Computed values

- non-crystalline InGaZnO4, Zn atom (bonded to 4 O; 2.35 Å from the defect) at interstitial H (charge +1; as a hydroxyl; nearest metals Zn at 2.3 Å, Zn at 2.6 Å, Zn at 2.6 Å, Zn at 2.7 Å and Ga at 2.8 Å): DFT-r2SCAN (remark: not checked against measurements; a learned potential made the glass; without the cell's charged background, about 0.2 eV higher per unit of positive charge; with the core hole its sign may differ) initial-state Zn 1s core-level shift (CLS) from the mean Zn binding energy in the defect-free film -0.49 eV, ΔE_B(Zn 1s, initial state) with respect to the same site in the defect-free cell -0.10 eV